Calculated properties

m-HfO2, Ru at the Hf position, charge +1, spin 3/2, about C1 symmetry, nucleus: Hf with 7 O at 2.03 to 2.22 Å, 3.18 Å from the atom with the most spin / r2SCAN on HSE06 geometries / Voronoi spin population of the atom 0.003 electrons
wurtzite CoO(0001) with 5.7 bridging OH per nm² (a model of native cobalt oxide), bis(ethylcyclopentadienyl)ruthenium adsorbed on a full inhibitor layer of acetylacetone (enol) (bound by Hacac + OH* → C5H7O2* + H2O; 2.8 per nm²), surface cell area 1.40 nm², p = 10 Pa / transition-state theory on optB88-vdW//r2SCAN+rVV10 (remark: not checked against measurements; this method nearly closes the oxide's gap; with estimated vibrations) / common logarithm of the fraction of sites occupied by the intact molecule at equilibrium at 250 °C, disregarding reactions -5.4
In-Ga-O in the amorphous phase (In:Ga at. ratio 2:1), O atom (bonded to 3 In and 1 Ga; 3.27 Å from the defect) at an O vacancy (charge 0; the missing O was bonded to 1 In and 2 Ga; nearest metals In at 1.7 Å, Ga at 1.8 Å, Ga at 2.5 Å, Ga at 3.3 Å and In at 3.4 Å) / LAK on r2SCAN geometries (remark: such values missed their lab check; a learned potential made the glass; includes a lasting rearrangement of the glass) / NQCC C_Q for ¹⁷O -2.43 MHz
CH2C(O)CHC(C)O* → CH2C(O)CHCC* + O* on Co(0001) / RPBE//rev-vdW-DF2 / energy barrier for the surface reaction from the adsorbed initial state 1.08 eV
SiOCH, modeled as methylated amorphous SiO2 with 2.8 Si-CH3 and 1.4 OH per nm², reaction OH* + iPrOH → OiPr* + H2O (iPrOH = isopropanol), surface cell area 1.45 nm², p = 10 Pa / transition-state theory on optB88-vdW//r2SCAN+rVV10 (remark: r2SCAN+rVV10 missed its lab check on sticking probabilities; one patch of a glass that a learned potential made; the slab may have a lower form) / Ea(from adsorbed state, 250 °C) in the Arrhenius rate law 1.27 eV / lg(k/s⁻¹) for the reaction starting from the adsorbed state, 250 °C -0.8 / decadic logarithm of the reverse reaction rate constant, k in s⁻¹, at 250 °C 0.8 / log10 γ (γ = reaction probability per collision) at 250 °C -9.6
TS for the gas-phase reaction of Si(OCH3)3(CH2CH2CH3) with cyclo[CH2SiH2CH2SiH2] to give Si(OCH3)2(CH2CH2CH3)(CH2SiH2CH2SiH2OCH3), singlet path; second reactant: a molecular model of a carbosilane ring of two Si; surface modeled: a low-k organosilicate / ωB97X-D3(BJ) / d(Si–O) of the forming bond 1.80 Å / Mayer bond order of the forming Si-O bond 0.66
the reaction CH3CH2CH3* → CH3CH2CH2* + H* on N-terminated ε-TaN(10-11) / rev-vdW-DF2 / length of the breaking C-H bond in the transition state 1.48 Å / magnitude of the TS imaginary frequency with the slab atoms held fixed 1057 1/cm / net Bader charge on the adsorbate in the activated complex -0.38 e / zero-point energy contribution to the forward activation barrier -0.14 eV
clean W(110) surface, bis(diethylamino)silane adsorbed on a full inhibitor layer of aniline (bound by aniline → C6H6N* + ½ H2; 2.0 per nm²), surface cell area 1.48 nm², p = 10 Pa / transition-state theory on r2SCAN+rVV10 (remark: not checked against measurements; with estimated vibrations) / common logarithm of the fraction of sites occupied by the intact molecule at equilibrium at 250 °C, disregarding reactions 0.0
SiC (F-43m, No. 216), Si-on-C antisite at the Si core of a Lomer dislocation, Burgers vector 1/2⟨110⟩, line along ⟨110⟩, glide plane (001), core structure: 5/7 ring, one defect per 12.3 Å of line / dielectric-dependent r2SCAN hybrid on r2SCAN geometries (remark: the same calculation in r2SCAN missed its lab check in Si; the crystal between the cell's cores is strongly sheared) / binding energy to the dislocation in charge state 0 (positive = attractive) 4.46 eV
TiN(100) surface, no adsorbates or surface termination groups, reaction MoO2Cl2 → MoO2Cl* + Cl* (dissociative adsorption), 1.16 nm² supercell / RPBE//r2SCAN+rVV10 (remark: not checked against measurements) / adsorption energy prior to reaction, negative for binding -2.44 eV / product energy referenced to the separated reactants -2.02 eV
In-Zn-O in the amorphous phase (In:Zn at. ratio 1:1), O atom (neighbours Zn at 2.05 Å (which has 4 O), In at 2.13 Å (5 O), In at 2.13 Å (5 O), In at 2.14 Å (6 O); 2.67 Å from the defect) at an O vacancy (charge 0; the missing O was bonded to 3 In and 1 Zn; nearest metals Zn at 1.9 Å, In at 2.1 Å, In at 2.2 Å, In at 2.7 Å and Zn at 3.3 Å) / LAK ΔSCF on r2SCAN geometries (remark: not checked against measurements; a learned potential made the glass; the structure isn't a minimum in HSE06; it may ionize in a larger cell) / XPS chemical shift ΔEb of the O 1s level relative to its mean in the defect-free film -0.07 eV
HfO2 on Si(001), Hf atom (bonded to 7 O at 1.96 to 2.67 Å; 6.9 Å into the amorphous HfO2 from the interface) in a stack / r2SCAN ΔSCF on HSE06 geometries (remark: atoms' shifts narrowly missed their lab check; one small model of the interface; the frozen core made Hf's shifts 21% too large in test molecules) / core-level shift (CLS) of Hf 4f from its mean binding energy at interior sites of the amorphous HfO2 -0.31 eV